tungsten tantalum selenide W₃TaSe₈ (No. 187) by r²SCAN+D3(BJ) → DOS within ~0.4 eV of EF 0.204 states/eV per atom
tungsten oxide WO₂ (No. 61) by r2SCAN meta-GGA → DOS within ~0.4 eV of EF 0.313 states/eV per atom
strontium nickel tantalum oxide Sr₂NiTaO₆ (No. 225), spin-unpolarized by r²SCAN+rVV10 → DOS within ~0.4 eV of EF 0.297 states/eV per atom
InYS2 (Cmme) by r2SCAN meta-GGA → DOS within ~0.4 eV of EF 0.137 states/eV per atom
intermetallic Nb₂Cu₃Ir (No. 194) by DFT-LDA → DOS within ~0.4 eV of EF 0.892 states/eV per atom
Au₃InSbBi (No. 11) by DFT (PBEsol) → DOS within ~0.4 eV of EF 0.391 states/eV per atom
Nb2V6SiGe3 (C2) by DFT (PBEsol) → DOS within ~0.4 eV of EF 0.963 states/eV per atom
hafnium niobium tin sulfide HfNbSnS₆ (No. 163) by SCAN+rVV10 → DOS within ~0.4 eV of EF 0.231 states/eV per atom
intermetallic MnRh₇ (No. 225) by DFT (PBEsol) → DOS within ~0.4 eV of EF 1.221 states/eV per atom, max. atomic spin moment ms 3.106 μB
intermetallic Cd₃HfRh₈ (No. 156) by DFT (PBEsol) → DOS within ~0.4 eV of EF 0.767 states/eV per atom
SrRu2GeAs (Fmm2), Fmm2 order by DFT (PBEsol) (remark: doubtful: it relaxed to a cell whose proportions differ from the given one's by over 8%) → DOS within ~0.4 eV of EF 0.486 states/eV per atom, relative energy E_rel (reference: I4mm ordering) 0.749 meV/atom
calcium scandium oxide Ca₃Sc₂O₇ (No. 139), in the unit cell of Ba₃Sc₂O₇ by DFT (PBEsol) (remark: doubtful: the average over energy may be far from the value at the Fermi level itself, and can even change the other way) → DOS within ~0.4 eV of EF 0.940 states/eV per atom
Sr4Pd8Bi3Sb (Fmm2) by HSEsol → DOS within ~0.4 eV of EF 0.319 states/eV per atom
tantalum niobium telluride Ta₂NbTe₄ (No. 6) by optPBE-vdW → DOS within ~0.4 eV of EF 0.445 states/eV per atom
intermetallic W₄CoRhAl₆ (No. 164) by r2SCAN meta-GGA → DOS within ~0.4 eV of EF 0.429 states/eV per atom
Ge5Si4C3 (Pm) by DFT-LDA → DOS within ~0.4 eV of EF 0.095 states/eV per atom